Computed values

We ran PET-OMat-S (machine-learned potential) on the Pd-Cu-Ga compound Pd2CuGa in P4/mmm, #123 (under biaxial strain of +0.8% in the (001) plane) and found that its lowest optical phonon at the zone centre (negative if imaginary) is 102.5 cm⁻¹.
When the Co-Ag compound Co4Ag3 in I4/mmm, #139 is calculated with EAM (force field), the lowest optical phonon at the zone centre (negative if imaginary) is 66.54 cm⁻¹.
We ran rVV10 on C14H8S6 in P21/c, #14 (remark: doubtful: the cell isn't fully relaxed) and found that its lowest optical phonon at the zone centre (negative if imaginary) is 13.45 cm⁻¹.
We ran PET-OMat-S (machine-learned potential) on Sc2YAlN4 in P4mm and found that its lowest optical phonon at the zone centre (negative if imaginary) is -212.2 cm⁻¹.
We ran HSE06 hybrid DFT on the La-Pt-Ga-Al compound La2Pt4GaAl3 in P-4m2, #115 and found that its lowest optical phonon at the zone centre (negative if imaginary) is 56.92 cm⁻¹.
When Ca2IrO4 (calcium iridium oxide) in I4/mmm, #139 is calculated with SevenNet-l3i5 (machine-learned potential), the lowest optical phonon at the zone centre (negative if imaginary) is -135.3 cm⁻¹.
When PdS (palladium sulfide) in P63/mmc, #194 is calculated with MACE-MPA-0 (machine-learned potential), the lowest optical phonon at the zone centre (negative if imaginary) is 60.38 cm⁻¹.
We ran PET-OMat-S (machine-learned potential) on the Mo-Al compound Mo7Al in Fm-3m, #225 and found that its lowest optical phonon at the zone centre (negative if imaginary) is 65.21 cm⁻¹.
When the Co-Ni-Ag compound Co2NiAg3 in P3m1, #156 is calculated with MACE-MPA-0 (machine-learned potential), the lowest optical phonon at the zone centre (negative if imaginary) is 35.70 cm⁻¹.
When AuAlSe2 (gold aluminum selenide) in I-42d, #122 is calculated with AM05, the lowest optical phonon at the zone centre (negative if imaginary) is -32.11 cm⁻¹.
When La2RhIn4Si2 (lanthanum rhodium indium silicide) in I4/mmm, #139 is calculated with MACE-MPA-0 (machine-learned potential), the lowest optical phonon at the zone centre (negative if imaginary) is 57.94 cm⁻¹.
When C12H20CoN2O12 in C2/m, #12 (under 1.5 GPa pressure) is calculated with r2SCAN+rVV10, the lowest optical phonon at the zone centre (negative if imaginary) is -724.3 cm⁻¹.